3C-SiC (F-43m), Mo on Si's site, neutral, 2 unpaired electrons; PBEsol (partly with r2SCAN force constants) + T-matrix (remark: not checked against measurements; leaves out scattering by the defect's spin or reorientation; from a small supercell, whose images affect the defect strongly); resonant phonon-scattering frequency 3.9 THz